Formula; Space group; Case; Method; Remark; Result
AlNi4Zr5; P4/m; r2SCAN-optimized geometry; LAK; -; "Sharvin conductance per unit area through the (001) plane 0.460 ×10¹⁵ S/m²; Sharvin conductance per unit area through the (100) plane 0.290 ×10¹⁵ S/m²; Sharvin conductance per unit area through the (110) plane 0.295 ×10¹⁵ S/m²; Sharvin conductance per unit area through the (101) plane 0.440 ×10¹⁵ S/m²; Sharvin conductance per unit area through the (111) plane 0.424 ×10¹⁵ S/m²"
Ni5SrP3; Cmcm; after r2SCAN structural relaxation, unit cell with a < c < b; DFT-HSE06; -; Sharvin conductance per unit area through the (111) plane 0.391 ×10¹⁵ S/m²
IrZr; Cmcm; -; r²SCAN+SOC; not checked against measurements; "Sharvin conductance per unit area through the (001) plane 0.336 ×10¹⁵ S/m²; Sharvin conductance per unit area through the (100) plane 0.592 ×10¹⁵ S/m²; Sharvin conductance per unit area through the (010) plane 0.184 ×10¹⁵ S/m²; Sharvin conductance per unit area through the (110) plane 0.585 ×10¹⁵ S/m²; Sharvin conductance per unit area through the (101) plane 0.526 ×10¹⁵ S/m²; Sharvin conductance per unit area through the (011) plane 0.330 ×10¹⁵ S/m²"
orthorhombic CuS; Cmcm; r2SCAN-optimized geometry with lattice parameters a < b < c; DFT-r2SCAN; -; "Sharvin conductance per unit area through the (001) plane 0.141 ×10¹⁵ S/m²; Sharvin conductance per unit area through the (100) plane 0.427 ×10¹⁵ S/m²; Sharvin conductance per unit area through the (010) plane 0.419 ×10¹⁵ S/m²; Sharvin conductance per unit area through the (110) plane 0.419 ×10¹⁵ S/m²; Sharvin conductance per unit area through the (101) plane 0.417 ×10¹⁵ S/m²; Sharvin conductance per unit area through the (011) plane 0.392 ×10¹⁵ S/m²"